DFT results

According to r²SCAN, Al5LiP4Te2 (space group Pmc21, #26) has a density of 3.11 g/cm3 and a cohesive energy Ec of 3.87 eV/atom.
According to vdW-DF3-opt2, Bi8Te3 (space group R-3m) has a ΔHf of -0.10 eV/atom.
At the r²SCAN level, RhIrB2 (space group P-6m2) shows an energy relative to competing phases of 96 meV atom⁻¹ and an electronic density of states at the Fermi level N(EF) of 0.43 per eV per atom.
At the r²SCANh level, BiLaOS2 (space group P4/nmm, #129) shows a magnetization M of 0.00 μ_B/atom.
According to r²SCAN, FeBe3 (space group I4/mmm) has a maximum local moment m_max of 1.63 μ_B, a saturation magnetisation μ_0M_s of 0.00 T, an absolute spin polarisation at the Fermi level of 0.0 % and a lowest energy among non-FM spin configurations, referenced to FM of -61 meV per magnetic atom.
At the r²SCAN+rVV10 level, KAs (space group P212121, #19) shows a density of 3.11 g/cm3, an energy relative to competing phases of -26 meV atom⁻¹ and a cohesive energy Ec of 2.58 eV/atom.
At the r²SCAN+U level, TcNiBa2O6 (space group R-3m, #166) shows a ΔHf of -2.29 eV/atom.
At the r²SCAN level, LaRh3ZnSi (space group P-6m2) shows a magnetization M of 0.00 μ_B/atom.
According to r²SCAN, HfB2O5 (space group I41/amd, #141) has a high-frequency dielectric constant ε∞ (r2SCAN) of 3.38.
At the diffusion Monte Carlo on cohesion (with LDA's fixed nodes) level, Ca3AsN (space group Pnma) shows a DMC cohesive energy of 3.89 eV/atom.
At the r²SCAN+rVV10 level, LiKF2 (space group I-42d, #122) shows a magnetization M of 0.00 μ_B/atom.
At the r²SCAN+rVV10 level, Pb2SrP2 (space group P63/mmc, #194) shows a ΔHf of -0.59 eV/atom.